Computed values

formula; system; theory; remark; formation energy referenced to solid Ru and gas-phase CH4 and H2 [eV]
Ru(chd) adsorbed on Ru(0001) precovered with 7.5 CO per nm²; 1.59 nm² cell, chd: 1,3-cyclohexadiene; optB88-vdW//rev-vdW-DF2; the same calculation in rev-vdW-DF2 missed its lab check on clean surfaces; 5.71